Computed values

| Formula | Space group | Case | experiment | Functional | Calculated smallest direct gap [eV] |
|---|---|---|---|---|---|
| zinc-blende ZnO | - | - | band gap = 3.27 eV (zinc blende) | LDA | 0.570 |
| GaAl5Sb6 | Pm | - | - | HSE06@PBE | 1.482 |
| Ge2ZrSnO6 | R3m | at 3 GPa | - | LDA | 2.677 |
| scandium indium nitride Sc₂InN₃ | Immm | +2.4% (001) biaxial strain | - | PBE | 1.793 |
| CdZnO2 | R3m | - | - | PBEsol0 | 1.929 |
| WSTe | Pm | - | - | r2SCAN | 0.792 |
| GaNbC2 | P63mc | +3% biaxial strain in the (11-20) plane, other dimensions held | - | PBE | 0.782 |
| Ba₃BPO₃ | P6₃/mmc | (0001) biaxial strain, ε_∥ = +2%, ε_⊥ = 0 | - | r2SCAN | 1.974 |